Computed values

## amorphous phase of In-Ga-Zn-O with 5:1:3 cation stoichiometry, O atom (bonded to 4 In at 2.16 to 2.23 Å), quenched, defect-free, sample ID 2
DFT (r2SCAN) results
remark: such values missed their lab check; a learned potential made the glass
¹⁷O C_Q: 2.43 MHz
ηQ: 0.50

## low-density amorphous InGaZnO4 (5.53 g/cm³), O atom (bonded to 1 In, 1 Ga and 2 Zn at 1.86 to 2.33 Å), quenched, defect-free, sample ID 2
r²SCAN with semicore states results
remark: such values missed their lab check; a learned potential made the glass
¹⁷O C_Q: -3.47 MHz

## amorphous phase of In-Ga-Zn-O with 5:1:6 cation stoichiometry, O atom (bonded to 1 In and 3 Zn; 2.78 Å from the defect) at an O vacancy holding two H (charge 0; as two H on metals; the missing O was bonded to 3 In; nearest metals In at 2.0 Å, In at 2.4 Å, In at 2.5 Å, In at 2.6 Å and In at 3.1 Å)
HSE06 on r²SCAN geometries results
remark: such values missed their lab check; a learned potential made the glass; includes a lasting rearrangement of the glass
¹⁷O C_Q: -1.97 MHz

## amorphous phase of In-Ga-Zn-O with 1:4:1 cation stoichiometry, O atom (bonded to 4 Ga; 2.53 Å from the defect) at interstitial H (charge -1; as H on metal; nearest metals Ga at 1.6 Å, Ga at 1.7 Å, Ga at 2.9 Å, Ga at 3.1 Å and Ga at 3.2 Å)
LAK on r²SCAN geometries results
remark: such values missed their lab check; a learned potential made the glass; usually not the lowest form at this charge
¹⁷O C_Q: 3.59 MHz